| compound | system | method | remark | electronic reaction energy ΔE<sub>r</sub> [eV] | thermodynamic driving force as ΔG of reaction at 200 °C, each gas at 1 bar [eV] | thermodynamic driving force as ΔG of reaction at 300 °C, each gas at 1 bar [eV] | thermodynamic driving force as ΔG of reaction at 400 °C, each gas at 1 bar [eV] |
|---|---|---|---|---|---|---|---|
| reaction Co(EtCp)2(g) + Si2H6(g) → CoSi2(s) + 2 cyclo[C(CHCH3)CHCHCHCH](g) + 4 H2(g) | - | RPBE//rev-vdW-DF2 | this method missed its lab check, putting depositions too far uphill | 0.13 | -2.61 | -3.10 | -3.59 |
| the reaction Ru(acac)2(CO)2(g) + 2 CH3CH2OH(g) → Ru(s) + 2 CH3CHO(g) + 9/2 C2H4(g) + 3 CO2(g) | acac: acetylacetonate | RPBE//rev-vdW-DF2 | this method missed its lab check, putting depositions too far uphill | 2.06 | -3.24 | -4.22 | -5.19 |
| reaction MoOF4(g) + 3 HCOOH(g) → Mo(s) + 3 CO2(g) + H2O(g) + 4 HF(g) | - | r2SCAN+rVV10//rev-vdW-DF2 | this method missed its lab check, putting depositions too far uphill | 1.46 | -1.10 | -1.60 | -2.10 |
| reaction IrCp(CO)2(g) + 2 H2O(g) → Ir(s) + 3/4 CpH(g) + 3/4 CO2(g) + 5/2 CO(g) + 9/4 H2(g) | - | rev-vdW-DF2 | this method missed its lab check, putting depositions too far uphill | 2.53 | -0.03 | -0.45 | -0.87 |